Simulation summary

We ran r²SCAN with half a core hole on an O atom (neighbours In at 2.05 Å (which has 5 O), In at 2.11 Å (6 O), In at 2.12 Å (5 O)) in amorphous ternary oxide containing indium and gallium in a mole ratio of 3 to 1 (no defects, quench #8, broadening = 1 eV, energy calibrated to expt. ZnO peak) (remark: such values missed their lab check; a learned potential made the glass) and found that its O K-edge NEXAFS peak position (5th of 5) is 546.4 eV.